DFT results

According to ωB97M-V//r2SCAN+rVV10, the reaction O-Zr(NMe2)3* + OH → O-Zr(NMe2)2(NMeCH2)* + H2O (hydrogen abstraction by a radical; following O-H* + Zr(NMe2)4 → O-Zr(NMe2)3* + HNMe2; the grafted Zr is bonded to one O and one OH of the surface) on α-cristobalite SiO2(101) with 4.9 single silanols per nm² (1.63 nm² cell) (remark: not checked against measurements; the starting surface has a lower form) has a ΔE_rxn from the separated reactants to the separated products of -1.26 eV, a reaction energy ΔE, separated reactants → adsorbed products (before desorption) of -1.47 eV and an energy required to desorb the gaseous product of 0.21 eV.

At the r2SCAN level, interstitial N at the Σ9 (221)[1-10] symmetric tilt grain boundary in CsCl-type NiAl (one solute atom per 0.74 nm²) (remark: not checked against measurements; on the faces it's nearly two separate defects; may not be fully relaxed; the cut leaves faces that lie above the crystal's plain ones) shows a ΔW_sep per solute atom (Rice-Wang), solute at the most stable site of either fracture surface, negative for embrittlement of -1.05 eV, a change in ideal work of separation per area, solute in its most stable free-surface site on either side of -0.23 J m-2 and a FS segregation energy of the solute from an interstitial site in bulk NiAl, minimum-energy site on either fracture surface (negative = bound) of -2.41 eV.

At the rev-vdW-DF2 level, MeCp adsorbed on Hf/N-terminated HfN(100) (remark: this method missed its lab check) shows a formation energy w.r.t. CH4(g) + H2(g) of 4.55 eV.

At the r2SCAN+rVV10 with PBEsol's Born charges and ε∞ level, an anatase TiO2/GeO2 (100) superlattice (2 and 2 cation planes in turn, stress-free, space group Pmna, the ideal anatase cell's axes, single domain at 0 K and fixed strain) (remark: this method missed its lab check) shows an effective dielectric permittivity across the layers for a field swing of ±1 MV/cm of 20.3, an out-of-plane polarisation induced by a field of 1 MV/cm of 1.71 μC cm⁻² and an energy storage density at 1 MV/cm perpendicular to the layers of 0.85 J/cm³.

According to r2SCAN on r2SCAN+rVV10 geometries, a surface Ta atom (bonded to 2 H and 10 Ta, and to 2 C of the adsorbate; 0.2 Å above the adsorbate-free surface's top heavy atom) beside reacted C2H4 (split into C2H2 (on Ta) and 2 × H (on Ta)) on pristine tantalum (110) substrate (coverage 0.81 × 10¹⁴ cm⁻²) (remark: other products may be lower) has a ground-state partial charge on Ta from Bader analysis of 0.72 e and a final-state partial charge on Ta from Bader analysis, including the charge of the core hole of 0.01 e.

According to HSE06, H interstitial in amorphous Sn-Zn-O (Sn:Zn = 1:2) (simulation cell of 154 atoms, sample ID 4, Fermi level at the conduction band bottom, energies vs. ½H2) (remark: a learned potential made the glass; the activation energy is too high, to judge by measurements on In-Ga-Zn oxides) has an E_form,min + E_mig (long-range), charge +1 of -0.04 eV.

At the LAK on r2SCAN geometries level, an O atom (bonded to 3 In and 1 Ga; 2.85 Å from the defect) at an O vacancy holding two H (charge +2; as one H on metal and a hydroxyl; the missing O was bonded to 1 In and 2 Ga; nearest metals Ga at 1.8 Å, Ga at 2.0 Å, In at 2.6 Å, In at 3.3 Å and In at 3.3 Å) in amorphous In-Ga-O with In:Ga = 2:1 (remark: such values missed their lab check; a learned potential made the glass; includes a lasting rearrangement of the glass) shows a ¹⁷O quadrupolar coupling constant C_Q of 2.09 MHz.

According to r2SCAN, a Pb_Zn center in zinc(II) selenide (overall spin moment 0 μB when the defect charge is +2, 1 μB when it is +1) (remark: such barriers missed their lab check, and real ones can be far lower) has a Marcus barrier for electron capture in charge state +2 of 1.93 eV, a classical barrier to hole trapping by the defect in charge state +1, from configuration-coordinate curves of 0.06 eV and a Marcus barrier height for hole trapping at the defect with charge +1 of 0.06 eV.